Calculated properties

Within r2SCAN meta-GGA, Hf2N2S (space group P-3m1) is found to have a vibrational free energy (50 K) of 62 meV/atom, a vibrational free energy (100 K) of 60 meV/atom, a vibrational free energy (200 K) of 49 meV/atom, a vibrational free energy (298 K) of 30 meV/atom, a vibrational free energy (600 K) of -65 meV/atom and a vibrational free energy (1000 K) of -247 meV/atom.
Within r2SCAN meta-GGA, Pb3O4 (space group Pbam) is found to have a vibrational free energy (50 K) of 44 meV/atom, a vibrational free energy (100 K) of 40 meV/atom, a vibrational free energy (200 K) of 22 meV/atom, a vibrational free energy (298 K) of -4 meV/atom, a vibrational free energy (600 K) of -126 meV/atom and a vibrational free energy (1000 K) of -345 meV/atom.
Within r2SCAN meta-GGA, Ho2Cu2In (space group P4/mbm) is found to have a vibrational free energy (50 K) of 19 meV/atom, a vibrational free energy (100 K) of 13 meV/atom, a vibrational free energy (200 K) of -15 meV/atom, a vibrational free energy (298 K) of -54 meV/atom, a vibrational free energy (600 K) of -219 meV/atom and a vibrational free energy (1000 K) of -498 meV/atom.
Within r2SCAN meta-GGA, AlTaO4 (space group P21/c) is found to have a vibrational free energy (50 K) of 77 meV/atom, a vibrational free energy (100 K) of 76 meV/atom, a vibrational free energy (200 K) of 69 meV/atom, a vibrational free energy (298 K) of 56 meV/atom, a vibrational free energy (600 K) of -18 meV/atom and a vibrational free energy (1000 K) of -170 meV/atom.
Within r²SCAN+rVV10, AgGe2AsSe6 (space group C2/c) is found to have a vibrational free energy (50 K) of 24 meV/atom, a vibrational free energy (100 K) of 18 meV/atom, a vibrational free energy (200 K) of -8 meV/atom, a vibrational free energy (298 K) of -45 meV/atom, a vibrational free energy (600 K) of -202 meV/atom and a vibrational free energy (1000 K) of -470 meV/atom.
Ge3SiO8 (space group P3221) was studied in r2SCAN meta-GGA, where its vibrational free energy (50 K) equals 86 meV/atom, its vibrational free energy (100 K) equals 84 meV/atom, its vibrational free energy (200 K) equals 76 meV/atom, its vibrational free energy (298 K) equals 61 meV/atom, its vibrational free energy (600 K) equals -16 meV/atom and its vibrational free energy (1000 K) equals -171 meV/atom.
Within r2SCAN meta-GGA, C15 ThRu2 is found to have a vibrational free energy (50 K) of 19 meV/atom, a vibrational free energy (100 K) of 12 meV/atom, a vibrational free energy (200 K) of -17 meV/atom, a vibrational free energy (298 K) of -57 meV/atom, a vibrational free energy (600 K) of -225 meV/atom and a vibrational free energy (1000 K) of -508 meV/atom.
Within r²SCAN+rVV10, SnBSe3 (space group P1) is found to have a vibrational free energy (50 K) of 40 meV/atom, a vibrational free energy (100 K) of 35 meV/atom, a vibrational free energy (200 K) of 15 meV/atom, a vibrational free energy (298 K) of -15 meV/atom, a vibrational free energy (600 K) of -148 meV/atom and a vibrational free energy (1000 K) of -383 meV/atom.
MgIrF6 (space group P312) was studied in r2SCAN meta-GGA, where its vibrational free energy (50 K) equals 56 meV/atom, its vibrational free energy (100 K) equals 54 meV/atom, its vibrational free energy (200 K) equals 43 meV/atom, its vibrational free energy (298 K) equals 24 meV/atom, its vibrational free energy (600 K) equals -72 meV/atom and its vibrational free energy (1000 K) equals -257 meV/atom.
Within r2SCAN meta-GGA, TbMgNi (space group Cmcm) is found to have a vibrational free energy (50 K) of 25 meV/atom, a vibrational free energy (100 K) of 20 meV/atom, a vibrational free energy (200 K) of -3 meV/atom, a vibrational free energy (298 K) of -38 meV/atom, a vibrational free energy (600 K) of -186 meV/atom and a vibrational free energy (1000 K) of -444 meV/atom.
Ga2S3 (space group Imm2) was studied in r2SCAN meta-GGA, where its vibrational free energy (50 K) equals 42 meV/atom, its vibrational free energy (100 K) equals 39 meV/atom, its vibrational free energy (200 K) equals 24 meV/atom, its vibrational free energy (298 K) equals 0.0 meV/atom, its vibrational free energy (600 K) equals -116 meV/atom and its vibrational free energy (1000 K) equals -329 meV/atom.
ABW-type CsAlSiO4 was studied in r2SCAN meta-GGA, where its vibrational free energy (50 K) equals 82 meV/atom, its vibrational free energy (100 K) equals 79 meV/atom, its vibrational free energy (200 K) equals 67 meV/atom, its vibrational free energy (298 K) equals 49 meV/atom, its vibrational free energy (600 K) equals -41 meV/atom and its vibrational free energy (1000 K) equals -213 meV/atom.
Within r²SCAN+rVV10, beta-InSe (space group P63/mmc) is found to have a vibrational free energy (50 K) of 23 meV/atom, a vibrational free energy (100 K) of 17 meV/atom, a vibrational free energy (200 K) of -9 meV/atom, a vibrational free energy (298 K) of -46 meV/atom, a vibrational free energy (600 K) of -204 meV/atom and a vibrational free energy (1000 K) of -473 meV/atom.
Within r2SCAN meta-GGA, Y2CSe (space group R-3m) is found to have a vibrational free energy (50 K) of 39 meV/atom, a vibrational free energy (100 K) of 37 meV/atom, a vibrational free energy (200 K) of 22 meV/atom, a vibrational free energy (298 K) of -3 meV/atom, a vibrational free energy (600 K) of -122 meV/atom and a vibrational free energy (1000 K) of -337 meV/atom.
MgIn2N2 (space group R-3m) was studied in r2SCAN meta-GGA, where its vibrational free energy (50 K) equals 53 meV/atom, its vibrational free energy (100 K) equals 51 meV/atom, its vibrational free energy (200 K) equals 39 meV/atom, its vibrational free energy (298 K) equals 19 meV/atom, its vibrational free energy (600 K) equals -81 meV/atom and its vibrational free energy (1000 K) equals -272 meV/atom.
Nd2TeS2 (space group P-3m1) was studied in r²SCAN+rVV10, where its vibrational free energy (50 K) equals 28 meV/atom, its vibrational free energy (100 K) equals 23 meV/atom, its vibrational free energy (200 K) equals 1 meV/atom, its vibrational free energy (298 K) equals -33 meV/atom, its vibrational free energy (600 K) equals -178 meV/atom and its vibrational free energy (1000 K) equals -429 meV/atom.